DFT results

SiGe (P-6m2), under biaxial strain of +2.4% in the (10-10) plane, other dimensions fixed; DFT (LDA); lowest optical phonon at the zone centre (negative if imaginary) 56.98 cm⁻¹
smithsonite (zinc(II) carbonate) (R-3c); DFT (LDA); lowest optical phonon at the zone centre (negative if imaginary) 152.2 cm⁻¹
LiGaS2 (R3m); MACE-MPA-0 (machine-learned potential); lowest optical phonon at the zone centre (negative if imaginary) 72.38 cm⁻¹
marcasite iron disulphide, -2% isotropic strain within the (001) plane; DFT-r2SCAN; lowest optical phonon at the zone centre (negative if imaginary) 216.8 cm⁻¹